transition-state theory on optB88-vdW//r2SCAN+rVV10 predicts that the reaction OH* + BuSH → SBu* + H2O (BuSH = butanethiol) on methylated amorphous SiO2 with 2.8 Si-CH3/nm² and 1.4 OH/nm² (model of SiOCH) (10 Pa gas pressure, 1.45 nm² cell) (remark: r2SCAN+rVV10 missed its lab check on sticking probabilities; one patch of a glass that a learned potential made; the slab may have a lower form; with estimated vibrations) has an Arrhenius activation energy of the reaction from the adsorbed state at 250 °C of 1.73 eV, a decadic logarithm of the rate coefficient in s⁻¹ for reaction out of the adsorbed state at 250 °C of -5.2, a base-10 logarithm of the reverse rate coefficient in s⁻¹ at 250 °C of 3.8 and a log10 of the fraction of impinging molecules that react at 250 °C of -13.9. transition-state theory on optB88-vdW//r2SCAN+rVV10 gives the reaction [C5H7O2]* + Mo(MeCp)(CO)2(NO) → [C5H7O2]Mo(MeCp)(CO)(NO)* + CO (Mo(MeCp)(CO)2(NO) = dicarbonyl(methylcyclopentadienyl)(nitrosyl)molybdenum) at a full inhibitor layer of acetylacetone (enol) (bound by Hacac + NH2* → C5H7O2* + NH3; 3.4 per nm²), less one molecule per cell, on amorphous Si3N4 with 4.3×10¹⁴ cm⁻² NH2 and 4.3×10¹⁴ cm⁻² NH (10 Pa gas pressure, 1.16 nm² cell) (remark: not checked against measurements; an unconfirmed saddle; its edge-sharing tetrahedra may be unusually reactive; one patch of a glass that a learned potential made; the slab has a lower form; with estimated vibrations) an Arrhenius activation energy of the reaction from the adsorbed state at 250 °C of 1.67 eV, a decadic logarithm of the rate coefficient in s⁻¹ for reaction out of the adsorbed state at 250 °C of -3.0, a base-10 logarithm of the reverse rate coefficient in s⁻¹ at 250 °C of 5.4 and a log10 of the fraction of impinging molecules that react at 250 °C of -12.0. transition-state theory on rev-vdW-DF2//r2SCAN+rVV10 gives the reaction Ru(EtCp)(dmpd) → C14H19Ru* + H* (by C-H scission; Ru(EtCp)(dmpd) = (2,4-dimethylpentadienyl)(ethylcyclopentadienyl)ruthenium) at a full inhibitor layer of aniline (bound by aniline → C6H6N* + ½ H2; 1.9 per nm²), less one molecule per cell, on Ru(0001) (clean surface) (10 Pa gas pressure, 1.57 nm² cell) (remark: not checked against measurements; with estimated vibrations) an Arrhenius activation energy of the reaction from the adsorbed state at 250 °C of 0.16 eV, a decadic logarithm of the rate coefficient in s⁻¹ for reaction out of the adsorbed state at 250 °C of 11.5, a base-10 logarithm of the reverse rate coefficient in s⁻¹ at 250 °C of 5.6 and a log10 of the fraction of impinging molecules that react at 250 °C of 0.0. transition-state theory on r2SCAN+rVV10 predicts that the reaction Mo(CO)6 → Mo(CO)6* (between the inhibitors) at a full inhibitor layer of bis(dimethylamino)dimethylsilane (bound by SiMe2(NMe2)2 → SiC4H12N* + C2H6N*; 1.3 per nm²) on bare W(110) (1.48 nm² cell, gas at 10 Pa) (remark: not checked against measurements; from a constrained structure, not a true saddle; the inhibitors move aside, over an unknown barrier; the top may be a constrained point on the way into the layer; with estimated vibrations) has an Arrhenius activation energy of the reaction from the adsorbed state at 250 °C of 0.10 eV, a log10(A / s⁻¹) for the reaction from the adsorbed state at 250 °C of 10.4, a decadic logarithm of the rate coefficient in s⁻¹ for reaction out of the adsorbed state at 250 °C of 9.5, a base-10 logarithm of the reverse rate coefficient in s⁻¹ at 250 °C of -16.4 and a log10 of the fraction of impinging molecules that react at 250 °C of -3.7. transition-state theory on optB88-vdW//r2SCAN+rVV10 predicts that the reaction O-H* + BuCCH → O-(BuCCH·H)* (BuCCH = 1-hexyne) on amorphous Al2O3 surface with an OH density of 7.2 nm⁻² (10 Pa gas pressure, 1.11 nm² cell) (remark: r2SCAN+rVV10 missed its lab check on sticking probabilities; includes a surface proton's move; one patch of a glass that a learned potential made; other bonds change too; the slab has a lower form) has an Arrhenius activation energy of the reaction from the adsorbed state at 250 °C of 1.35 eV, a decadic logarithm of the rate coefficient in s⁻¹ for reaction out of the adsorbed state at 250 °C of -2.1, a base-10 logarithm of the reverse rate coefficient in s⁻¹ at 250 °C of 1.7 and a log10 of the forward turnover frequency in s⁻¹ at 250 °C, neglecting the reverse reaction of -6.5.